Mg3Sc4Rh (space group P4/mmm) by SevenNet-0 (machine-learned potential) (remark: doubtful: it relaxed to a cell whose proportions differ from the given one's by over 8%) => formation energy -0.3 eV/atom
AsGe5Ti3 (space group C2) by r2SCAN => formation energy -0.4 eV/atom
Ga3GeTi4Y4 (space group I4mm) by HSE06 (remark: doubtful) => formation energy -0.6 eV/atom
Mg4Pd6SbAs (space group C2/m) by PBEsol => formation energy -0.6 eV/atom
BiGaGe2Se5 (space group Cm) by r2SCAN => formation energy -0.3 eV/atom
S3Se3Si2Ti (space group P3m1) by MACE-MPA-0 (machine-learned potential) (remark: doubtful: it includes the strain energy of another functional's geometry) => formation energy -0.6 eV/atom
Cd2GeSiBi4 (space group I-4) by r2SCAN+D3(BJ) (remark: doubtful: it includes the strain energy of another functional's geometry) => formation energy 0.2 eV/atom
Lu4CNO2 (space group I4/mmm) by OFR2 (remark: doubtful: it includes the strain energy of another functional's geometry) => formation energy -2.3 eV/atom
Br2I2PbZn (space group C2/m) by rVV10 => formation energy -1.0 eV/atom
Au2MgSnSr (space group I-4m2) by HSE06 => formation energy -0.6 eV/atom
BiTe2Tl (space group R3m) by PET-OMat-S (machine-learned potential) => formation energy -0.3 eV/atom
Ga2O4Sr (space group Fd-3m) by LDA (remark: doubtful: it includes the strain energy of another functional's geometry) => formation energy -2.4 eV/atom
Ga2In2Se3Te (space group Cm) by rVV10 => formation energy -0.4 eV/atom
GaLa2Pt (space group P4/mmm) by PBEsol => formation energy -0.8 eV/atom
C4HfNb2Ti (space group P2/m) by r2SCAN => formation energy -0.9 eV/atom
MoIn2SbO8 (space group Cmmm) by HSE06 (remark: not the ground state) => formation energy -1.6 eV/atom
Al2C2Ti3V (space group P3m1) by r2SCAN+D3(BJ)-ATM+SOC => formation energy -0.8 eV/atom
Al3Bi4In (space group P3m1) by SevenNet-l3i5 (machine-learned potential) => formation energy 0.1 eV/atom
AlAs2B5N4 (space group P3m1) by PET-OMat-S (machine-learned potential) => formation energy -0.2 eV/atom
Hf2LiN3 (space group P-3m1) by PET-OMat-S (machine-learned potential) => formation energy -1.6 eV/atom
AuBr2ClCs4 (space group P2/m) by r2SCAN => formation energy -1.7 eV/atom
Al5Ni (space group C2/m) by HSE06 (remark: doubtful: it includes the strain energy of another functional's geometry) => formation energy -0.2 eV/atom
CClLaN2 (space group P2_1/m) by r2SCAN => formation energy -1.5 eV/atom
GaNb2Sb3 (space group P-4m2) by SCAN (remark: doubtful: it includes the strain energy of another functional's geometry) => formation energy -0.3 eV/atom